{"formula": "SrMg2Pd", "sg": "R3m", "xc": "DFT (PBEsol)", "⟨ρλ⟩ (orientational average) [10⁻¹⁶ Ω m²]": 13.30, "basal-plane resistivity scaling figure of merit (ρ0λ) [10⁻¹⁶ Ω m²]": 11.77, "out-of-plane (c-axis) ρλ product [10⁻¹⁶ Ω m²]": 17.98, "Poisson's ratio (Hill)": 0.325, "polycrystalline longitudinal sound velocity [km/s]": 3.754, "polycrystalline shear wave velocity [km/s]": 1.914}
{"formula": "tetragonal Hf₂TiAg", "sg": "P4/mmm", "xc": "DFT (PBEsol)", "⟨ρλ⟩ (orientational average) [10⁻¹⁶ Ω m²]": 14.86, "basal-plane resistivity scaling figure of merit (ρ0λ) [10⁻¹⁶ Ω m²]": 12.29, "out-of-plane (c-axis) ρλ product [10⁻¹⁶ Ω m²]": 25.56, "Poisson's ratio (Hill)": 0.316, "polycrystalline longitudinal sound velocity [km/s]": 4.107, "polycrystalline shear wave velocity [km/s]": 2.132}
{"formula": "tetragonal HfPtPdZn", "sg": "I4̄m2", "xc": "DFT (PBEsol)", "⟨ρλ⟩ (orientational average) [10⁻¹⁶ Ω m²]": 46.73, "basal-plane resistivity scaling figure of merit (ρ0λ) [10⁻¹⁶ Ω m²]": 34.04, "out-of-plane (c-axis) ρλ product [10⁻¹⁶ Ω m²]": 183.9, "Poisson's ratio (Hill)": 0.369}
{"formula": "tetragonal Mo₂IrNi", "sg": "I4/mmm", "xc": "DFT (PBEsol)", "⟨ρλ⟩ (orientational average) [10⁻¹⁶ Ω m²]": 8.660, "basal-plane resistivity scaling figure of merit (ρ0λ) [10⁻¹⁶ Ω m²]": 7.138, "out-of-plane (c-axis) ρλ product [10⁻¹⁶ Ω m²]": 15.10, "Poisson's ratio (Hill)": 0.309, "polycrystalline longitudinal sound velocity [km/s]": 5.942, "polycrystalline shear wave velocity [km/s]": 3.126}
{"formula": "tetragonal TaZn₂Si", "sg": "P4/mmm", "xc": "DFT (PBEsol)", "⟨ρλ⟩ (orientational average) [10⁻¹⁶ Ω m²]": 9.136, "basal-plane resistivity scaling figure of merit (ρ0λ) [10⁻¹⁶ Ω m²]": 8.198, "out-of-plane (c-axis) ρλ product [10⁻¹⁶ Ω m²]": 11.85, "Poisson's ratio (Hill)": 0.316, "polycrystalline longitudinal sound velocity [km/s]": 4.857, "polycrystalline shear wave velocity [km/s]": 2.518}
{"formula": "ScLi2Sb", "sg": "P4/mmm", "xc": "DFT (PBEsol)", "⟨ρλ⟩ (orientational average) [10⁻¹⁶ Ω m²]": 26.23, "basal-plane resistivity scaling figure of merit (ρ0λ) [10⁻¹⁶ Ω m²]": 20.84, "out-of-plane (c-axis) ρλ product [10⁻¹⁶ Ω m²]": 54.36, "Poisson's ratio (Hill)": 0.175, "polycrystalline longitudinal sound velocity [km/s]": 5.033, "polycrystalline shear wave velocity [km/s]": 3.159}
{"formula": "rhombohedral Ba₂MgPd", "sg": "R3m", "xc": "DFT (PBEsol)", "⟨ρλ⟩ (orientational average) [10⁻¹⁶ Ω m²]": 33.75, "basal-plane resistivity scaling figure of merit (ρ0λ) [10⁻¹⁶ Ω m²]": 31.06, "out-of-plane (c-axis) ρλ product [10⁻¹⁶ Ω m²]": 40.84, "Poisson's ratio (Hill)": 0.364, "polycrystalline longitudinal sound velocity [km/s]": 2.312, "polycrystalline shear wave velocity [km/s]": 1.069}
{"formula": "Ta2SiP", "sg": "P4mm", "xc": "DFT (PBEsol)", "⟨ρλ⟩ (orientational average) [10⁻¹⁶ Ω m²]": 13.25, "basal-plane resistivity scaling figure of merit (ρ0λ) [10⁻¹⁶ Ω m²]": 10.74, "out-of-plane (c-axis) ρλ product [10⁻¹⁶ Ω m²]": 24.90, "Poisson's ratio (Hill)": 0.266, "polycrystalline longitudinal sound velocity [km/s]": 5.211, "polycrystalline shear wave velocity [km/s]": 2.941}